First-principles data

CoSi (P2$_1$3, #198), free-standing 0.62 nm thick (110) film, 12 atomic planes, Si termination top and bottom (cut 0.58 Å above the next Co/Si plane), top face with an ordered N layer of 3.7 nm⁻², 300 K, I ∥ [1$\bar{1}$0] by RPBE on rescaled r2SCAN geometries (remark: not checked against measurements; functionals differ widely on its moments) → ballistic conductance divided by width (G$_b$/W) 2.32 G₀/nm, G$_{ballistic}$/A 0.286 ×10¹⁵ S/m², Sharvin conductance per unit area relative to the bulk value 3.78, fraction of bulk conductivity at the same constant scattering time 3.95, relative contribution of the majority spin channel to the total ballistic conductance 55 %, ballistic conductance normalized to the clean-film value in the same crystallographic direction 0.837
ZrSi$_2$ (Cmcm, #63), free-standing 0.99 nm thick (010) film, 6 atomic planes, Si termination top and bottom, bulk-truncated d$_{12}$(Si–Zr) = 2.14 Å, 300 K, I ∥ [001] by RPBE on rescaled r2SCAN geometries (remark: not checked against measurements) → width-normalized ballistic conductance at ΔE$_F$ = -0.2 eV 10.3 G₀/nm, width-normalized ballistic conductance at ΔE$_F$ = -0.1 eV 11.2 G₀/nm, width-normalized ballistic conductance at ΔE$_F$ = +0.1 eV 9.14 G₀/nm, width-normalized ballistic conductance at ΔE$_F$ = +0.2 eV 7.81 G₀/nm
NbAs (I41md), free-standing 1.13 nm thick (112) film, 10 atomic layers, unlike faces with the top one Nb-terminated, with 3.2 N atoms/nm² adsorbed in an ordered layer on the top face, 300 K, current along [1-10] by RPBE on rescaled r2SCAN geometries (remark: not checked against measurements; functionals differ widely on its moments) → ballistic conductance divided by width (G$_b$/W) 1.77 G₀/nm, G$_{ballistic}$/A 0.120 ×10¹⁵ S/m², Sharvin conductance per unit area relative to the bulk value 2.00, fraction of bulk conductivity at the same constant scattering time 0.539, ballistic conductance normalized to the clean-film value in the same crystallographic direction 0.906
Al$_3$Hf (I4/mmm, #139), free-standing 0.45 nm thick (101) film, D022, 5 layers thick, both faces Al-terminated, termination plane 0.90 Å over the next Al layer, T = 300 K, conduction along [010] by RPBE on rescaled r2SCAN geometries (remark: not checked against measurements) → ballistic conductance divided by width (G$_b$/W) 4.48 G₀/nm, G$_{ballistic}$/A 0.765 ×10¹⁵ S/m², Sharvin conductance per unit area relative to the bulk value 1.50, fraction of bulk conductivity at the same constant scattering time 1.26
PtAl$_2$ (Fm$\bar{3}$m, #225), free-standing 2.29 nm thick (110) film, 11 atomic layers thick, [001] transport direction, T = 300 K by RPBE on rescaled r2SCAN geometries (remark: not checked against measurements) → width-normalized ballistic conductance at ΔE$_F$ = -0.2 eV 21.6 G₀/nm, width-normalized ballistic conductance at ΔE$_F$ = -0.1 eV 21.5 G₀/nm, width-normalized ballistic conductance at ΔE$_F$ = +0.1 eV 19.7 G₀/nm, width-normalized ballistic conductance at ΔE$_F$ = +0.2 eV 18.8 G₀/nm
Pd$_2$Al$_3$ (P$\bar{3}$m1, #164), free-standing 0.84 nm thick (11-20) film, 4 atomic layers thick, [1$\bar{1}$00] transport direction, T = 300 K by PBEsol on rescaled r2SCAN geometries (remark: not checked against measurements) → width-normalized ballistic conductance at ΔE$_F$ = -0.2 eV 6.94 G₀/nm, width-normalized ballistic conductance at ΔE$_F$ = -0.1 eV 6.62 G₀/nm, width-normalized ballistic conductance at ΔE$_F$ = +0.1 eV 7.17 G₀/nm, width-normalized ballistic conductance at ΔE$_F$ = +0.2 eV 6.96 G₀/nm
OsAl (Pm$\bar{3}$m, #221), free-standing 0.42 nm thick (110) film, 2 atomic layers thick, [001] transport direction, T = 300 K by RPBE on rescaled r2SCAN geometries (remark: not checked against measurements) → width-normalized ballistic conductance at ΔE$_F$ = -0.2 eV 8.12 G₀/nm, width-normalized ballistic conductance at ΔE$_F$ = -0.1 eV 8.27 G₀/nm, width-normalized ballistic conductance at ΔE$_F$ = +0.1 eV 8.15 G₀/nm, width-normalized ballistic conductance at ΔE$_F$ = +0.2 eV 7.40 G₀/nm
TaN (Fm-3m), free-standing 0.22 nm thick (100) film, 1 atomic layer, 300 K, current along [011] by RPBE on rescaled r2SCAN geometries (remark: not checked against measurements) → ballistic conductance divided by width (G$_b$/W) 4.54 G₀/nm, G$_{ballistic}$/A 1.59 ×10¹⁵ S/m², Sharvin conductance per unit area relative to the bulk value 0.982, fraction of bulk conductivity at the same constant scattering time 0.757, relative contribution of the majority spin channel to the total ballistic conductance 52 %
TiSi2 (Fddd), free-standing 1.24 nm thick (010) film, with a the shortest axis and c the longest, 18 atomic layers, both faces Si-terminated and cut 0.72 Å above the next Ti layer, with 4.9 O atoms/nm² adsorbed in an ordered layer on the top face, 300 K, current along [100] by DFT (r2SCAN) (remark: not checked against measurements) → ballistic conductance divided by width (G$_b$/W) 8.38 G₀/nm, G$_{ballistic}$/A 0.526 ×10¹⁵ S/m², Sharvin conductance per unit area relative to the bulk value 0.786, fraction of bulk conductivity at the same constant scattering time 0.563, ballistic conductance normalized to the clean-film value in the same crystallographic direction 0.909
Pt$_2$Al$_3$ (P$\bar{3}$m1, #164), free-standing 1.9 nm thick (10-10) film, 16-atomic-layer slab, Al termination on both surfaces, 300 K, current ∥ [1$\bar{2}$10] by RPBE on rescaled r2SCAN geometries (remark: not checked against measurements) → ballistic conductance divided by width (G$_b$/W) 9.62 G₀/nm, G$_{ballistic}$/A 0.388 ×10¹⁵ S/m², Sharvin conductance per unit area relative to the bulk value 0.820, fraction of bulk conductivity at the same constant scattering time 0.756
HfSi$_2$ (Cmcm, #63), free-standing 1.18 nm thick (110) film, atomic layers: 20, termination: Si on both faces, as-cut spacing to next Si layer: 0.38 Å, temperature: 300 K, transport direction: [001] by DFT (r2SCAN) (remark: not checked against measurements) → ballistic conductance divided by width (G$_b$/W) 4.59 G₀/nm, G$_{ballistic}$/A 0.301 ×10¹⁵ S/m², Sharvin conductance per unit area relative to the bulk value 0.721, fraction of bulk conductivity at the same constant scattering time 0.410
Al$_3$Zr (I4/mmm, #139), free-standing 2 nm thick (101) film, D023, 41 atomic planes, Al on top and bottom, termination cut 0.49 Å over the next Al layer, 300 K, j ∥ [1$\bar{1}$$\bar{1}$] by DFT (r2SCAN) (remark: not checked against measurements) → width-normalized ballistic conductance at ΔE$_F$ = -0.2 eV 6.41 G₀/nm, width-normalized ballistic conductance at ΔE$_F$ = -0.1 eV 6.76 G₀/nm, width-normalized ballistic conductance at ΔE$_F$ = +0.1 eV 4.97 G₀/nm, width-normalized ballistic conductance at ΔE$_F$ = +0.2 eV 4.43 G₀/nm
Ru (P6$_3$/mmc, #194), free-standing 0.68 nm thick (11-20) film, thickness: 5 atomic layers, top-side adsorbate: ordered H at 5 atoms/nm², temperature: 300 K, transport direction: [1$\bar{1}$00] by PBEsol on rescaled r2SCAN geometries (remark: not checked against measurements; functionals differ widely on its moments) → ballistic conductance divided by width (G$_b$/W) 6.46 G₀/nm, G$_{ballistic}$/A 0.743 ×10¹⁵ S/m², Sharvin conductance per unit area relative to the bulk value 0.524, fraction of bulk conductivity at the same constant scattering time 0.180, ballistic conductance fraction max(G↑, G↓)/(G↑ + G↓) 50 %, ballistic conductance normalized to the clean-film value in the same crystallographic direction 0.905
CuAl$_2$ (I4/mcm, #140), free-standing 0.75 nm thick (101) film, 12 atomic planes, both sides ending in Al 0.34 Å above the adjacent Cu plane as cut, ordered F overlayer adsorbed on the upper side at 4.3 atoms nm⁻², current in the [1$\bar{1}$$\bar{1}$] direction at 300 K by RPBE on rescaled r2SCAN geometries (remark: not checked against measurements) → width-normalized ballistic conductance at ΔE$_F$ = -0.2 eV 5.01 G₀/nm, width-normalized ballistic conductance at ΔE$_F$ = -0.1 eV 5.29 G₀/nm, width-normalized ballistic conductance at ΔE$_F$ = +0.1 eV 4.96 G₀/nm, width-normalized ballistic conductance at ΔE$_F$ = +0.2 eV 4.31 G₀/nm
Ru2Al3 (I4/mmm), free-standing 0.71 nm thick (001) film, 5 atomic layers, both faces Al-terminated and cut 1.26 Å above the next Ru layer, 300 K, current along [110] by PBEsol on rescaled r2SCAN geometries (remark: not checked against measurements) → width-normalized ballistic conductance at ΔE$_F$ = -0.2 eV 5.39 G₀/nm, width-normalized ballistic conductance at ΔE$_F$ = -0.1 eV 4.62 G₀/nm, width-normalized ballistic conductance at ΔE$_F$ = +0.1 eV 4.02 G₀/nm, width-normalized ballistic conductance at ΔE$_F$ = +0.2 eV 3.78 G₀/nm
VSi$_2$ (P6$_2$22, #180), free-standing 2.32 nm thick (0001) film, 11 atomic layers thick, [11$\bar{2}$0] transport direction, T = 300 K by PBEsol on rescaled r2SCAN geometries (remark: not checked against measurements) → width-normalized ballistic conductance at ΔE$_F$ = -0.2 eV 10.1 G₀/nm, width-normalized ballistic conductance at ΔE$_F$ = -0.1 eV 9.78 G₀/nm, width-normalized ballistic conductance at ΔE$_F$ = +0.1 eV 10.3 G₀/nm, width-normalized ballistic conductance at ΔE$_F$ = +0.2 eV 8.88 G₀/nm